{"formula": "MgHg3ZnTe5", "sg": "R3m", "case": "uniaxial strain ∥ [11-20]: -2.4%", "xc": "HISS", "volume [Å^3/atom]": 32.9}
{"formula": "Zn2Hg3Te5", "sg": "I-4m2", "xc": "LDA", "volume [Å^3/atom]": 30.9}
{"formula": "Ti2RuZn", "sg": "P4/mmm", "xc": "PBEsol", "volume [Å^3/atom]": 14.5}
{"formula": "AgAlGeSe2S2", "sg": "C2", "xc": "TM", "volume [Å^3/atom]": 22.9}
{"formula": "CdMg3O4", "sg": "P-4m2", "xc": "SCAN0", "volume [Å^3/atom]": 12.6}
{"formula": "TiHfCr4", "sg": "F-43m", "xc": "PBEsol", "volume [Å^3/atom]": 13.7}
{"formula": "CdPb3Sn2S6", "sg": "Pm", "case": "at p = 6 GPa", "xc": "SevenNet-0 (machine-learned potential)", "volume [Å^3/atom]": 23.0}
{"formula": "MgCuZn2", "sg": "I4/mmm", "xc": "r²SCAN", "volume [Å^3/atom]": 14.4}
{"formula": "PdRh2Ga3", "sg": "P4/mmm", "xc": "PBEsol", "volume [Å^3/atom]": 13.8}
{"formula": "Sr2MnZnO2Te2", "sg": "Cm", "xc": "r2SCANh", "volume [Å^3/atom]": 23.8}
{"formula": "Ga3TeSe2", "sg": "Cm", "case": "(001)-plane biaxial strain: +0.5%", "xc": "rVV10", "volume [Å^3/atom]": 28.0}
{"formula": "SiS", "sg": "Cmc2_1", "case": "(010)-plane biaxial strain: +3%", "xc": "HSE06+D3(BJ)", "volume [Å^3/atom]": 22.0}